SrHfSb2 (space group R-3m)
functional: revTPSS
density of states within about 0.4 eV of the Fermi energy: 0.253 states/eV per atom